Simulation summary

Task: estimate the rev-vdW-DF2 result for enolic acetylacetone (acacH) on clean Cu(100) (coverage 0.99 per nm², intact).
Answer: d_min(C_ads-Cu_surf) 2.10 Å